DFT results

Q: What does DFT (r2SCAN) give for TiMnAl [Amm2] (remark: metallic, and in good metals electrons carry most of the heat)?
A: The bulk over shear modulus is 1.14, the longitudinal sound speed is 6.65 km/s, the transverse sound speed is 4.22 km/s, the mean sound speed is 4.65 km/s, the Debye temperature is 559 K and the minimum lattice thermal conductivity is 1.4 W/(m K).